Computed values

HSE06 predicts that a (110)-oriented surface of Nb₃Au₂ (I4/mmm, tetragonal) (4.8 Å thick film) has a work function Φ of 4.41 eV.

r²SCAN gives Zr2PdAl3 (P63/mmc) an enthalpy of formation of -0.75 eV/atom.

r2SCAN+rVV10 gives a Zr-on-Ti substitution (Zr_Ti) (3-fold site) in Hf₂Ti₃N₄ (P-3m1, trigonal) (substitution level 1/12) a DOS near E_F (about ±0.4 eV) of 0.441 states/eV per atom.

r²SCAN predicts that a Hg-on-Zn substitution (Hg_Zn) (site 2 of 2) in Zn₃Ta₂O₈ (C2/c, monoclinic) (substitution level 1/6) has a length of lattice vector a of 8.994 angstrom, a b of 8.481 angstrom, a cell length c of 9.531 angstrom, a ⟨d⟩ from the doped site to its 4 NNs of 2.220 angstrom and a volume change per atom of 2.723 %.

GGA-PBEsol predicts that a neutral Se vacancy (V_Se) in GeSeTe (C2, monoclinic) (vs. pure elements, 36 atoms/cell) has a defect formation energy of 1.08 eV.

r²SCAN gives Ti5VIr6 (Immm) a DOS near E_F (about ±0.4 eV) of 0.619 states/eV per atom.

optB88-vdW predicts that a Sn-on-Ge substitution (Sn_Ge) in BaAl₂Ge₂ (I4/mmm, tetragonal) (substitution level 1/10) (remark: doubtful: it includes the strain energy of another functional's geometry) has an energy of substitution of 0.46 eV.

GGA-PBEsol predicts that a neutral Cd vacancy (V_Cd) (site 4 of 4) in Cd₄Hg₂S₅Se (P3m1, trigonal) (36-atom host supercell) (remark: doubtful) has a total magnetic moment per cell of 0.417 Bohr magnetons and a largest local spin magnetic moment μ_spin of 0.056 Bohr magnetons.

MACE-MPA-0 (machine-learned potential) predicts that a C-on-N substitution (C_N) (site 4 of 4) in In₂Ga₃AlN₆ (R3, rhombohedral) (substitution level 1/12) has an energy of substitution of 2.51 eV.

GGA-PBEsol predicts that SrAuP (P213) has an elastic tensor component C44 of 26.58 GPa, an isotropic Poisson ratio (VRH) of 0.352, a polycrystalline longitudinal sound velocity of 3.464 km s⁻¹, a polycrystalline shear wave velocity of 1.655 km s⁻¹ and a Debye temperature derived from elastic moduli of 193.8 K.

vdW-DF-C09 gives a neutral Si interstitial (Siᵢ) in LaSi₂TaO₈ (I-4, tetragonal) (24-atom host supercell) (remark: doubtful: a missing or small moment may come from starting with too little spin, or none) a largest local spin magnetic moment μ_spin of 0.001 Bohr magnetons.

r²SCAN gives Ni₇Cu₅ (Pmm2, orthorhombic) a length of lattice vector a of 2.481 angstrom, a b of 7.472 angstrom and a cell length c of 7.029 angstrom.